HSE06 hybrid DFT run on CuAu-I GaAlAs2, Mo dopant on a Ga site, atomically ordered alloy finished: shortest Mo–As separation, defect charge +1 = 2.46 Å, off-center displacement of Mo (charge state +1) = 0.04 Å, shortest Mo–As separation, defect charge 0 = 2.45 Å, off-center displacement of Mo (charge state 0) = 0.01 Å, shortest Mo–As separation, defect charge -1 = 2.53 Å, off-center displacement of Mo (charge state -1) = 0.02 Å
r²SCAN+rVV10 run on As2Se3 (space group C2/m), Mo on As's site, on the 4i site with 6 Se neighbours at a mean 2.68 Å (remark: this charge state isn't settled) finished: shortest Mo–As separation, defect charge -4 = 2.41 Å, off-center displacement of Mo (charge state -4) = 0.51 Å